DFT results

* Al2SiO5 in non-crystalline form, reaction Al-O + HBr → Al-Br + H-O of one molecule with one Al-O bond, at one 1.92 Å bond picked for a low transition state and for a low product, with the attacked Al bonded to 5 O, and the leaving O to 3 Al at angles of 124° and 127° to the bond: PBE0-D3(BJ) on r2SCAN+rVV10 geometries (remark: a learned potential made the glass) theoretical Γ-point band gap of the cell before the molecule is introduced 6.62 eV, theoretical Γ-point electronic gap of the cell in the initial state (molecule in place, not yet reacted) 6.32 eV, theoretical gamma-point energy gap of the simulation cell at the TS geometry 6.48 eV, theoretical Γ–Γ gap of the periodic cell in the product configuration 5.94 eV
* a bilayer of WSiGeN4 (N-Ge-N-W-N-Si-N from the bottom) on WSiGeN4 (N-Si-N-W-N-Ge-N from the bottom) midway between AbBcBbA BcCaCcB and AbBcBbA CaAbAaC stacking, sites lettered from the bottom, anions in capitals: HSE06-D3(BJ) on r2SCAN+rVV10 geometries (remark: not checked against measurements; sensitive to the layer spacing, which this method didn't relax) energy relative to AbBcBbA BcCaCcB stacking 19.49 meV per unit cell
* OH-terminated amorphous HfO2 (6.7 OH nm⁻²), surface Hf atom (bonded to 6 O; 1.7 Å below the adsorbate-free surface's top heavy atom) beside the adsorbed product of the step O-H* + O-Hf(NEtMe)3* → (O)2Hf(NEtMe)2* + HNEtMe (earlier: Hf(NEtMe)4 binds at O-H and loses NEtMe as HNEtMe), coverage 0.84 per nm²: PBEsol ΔSCF on r2SCAN+rVV10 geometries (remark: its lab check passed, but had no case like this; one small patch, and a learned potential made the glass; the product may have lower forms; less sure for a transition metal in a compound) ΔE_B(Hf 4f7/2) relative to the substrate line -0.04 eV
* amorphous InGaZnO_x (In/Ga/Zn molar ratio 3/1/1), In atom (bonded to 5 O at 2.02 to 2.24 Å), defect-free, quenched sample 7: r²SCAN (remark: such values missed their lab check, which had only other elements; a learned potential made the glass) ¹¹⁵In C_Q -344 MHz, η_Q 0.21
* uncoated wurtzite-phase ZnO (10-10), ordered monolayer of the phosphonic acid C6H6F9O3P (R-PO(OH)2 → RPO3H* + H*, R = 1H,1H,2H,2H-perfluorohexyl, H* on a surface anion): rev-vdW-DF2 (remark: this kind of calculation missed its lab check) energetically most favorable coverage on a per-molecule basis (out of 1.99, 2.39 and 2.98) 2.98 molecules/nm²
* 4H-SiC [P63mc], Mg on Si's site next to vanadium (V, which isn't a vacancy) on Si's site, 4H polytype, charge -2, C1 symmetry, local vibrational mode: the 2nd highest of 4, mostly of atoms other than the defect's Mg, in a phonon gap: PBEsol at r2SCAN's lattice (remark: its lab check passed, but had no case like this) harmonic vibrational frequency 687 cm⁻¹
* isolated W atom adsorbed on Ru(0001) covered by two pseudomorphic Ag overlayers: r2SCAN+rVV10 (remark: the adatom is metastable, as it's lower once it enters or rearranges the surface; the adatom is partly embedded, or the surface buckles under it; the added element's arrangement is assumed) d(ad–Ag), shortest, most stable site 2.61 angstrom, perpendicular height over the clean surface's highest atom, in the most favorable site 2.00 angstrom, adatom local spin magnetic moment, magnitude, by Hirshfeld analysis at the energetically most favorable site 3.96 Bohr magnetons
* Nb_5 on the (101) face of α-cristobalite SiO2, single silanol number 4.9 OH/nm², lowest form found, unreacted with the surface: r2SCAN+rVV10 (remark: this method missed its lab check; may include a change of the surface itself; rests on an intact structure that is metastable against reacting with the surface) binding energy per atom relative to isolated adatoms (positive = bound) 2.91 eV, formation energy per metal atom (reference: bulk metal) 2.81 eV, binding energy per atom relative to free atoms (positive = bound) 3.95 eV, E_frag (3 + 2 atoms, fragments adsorbed) 4.77 eV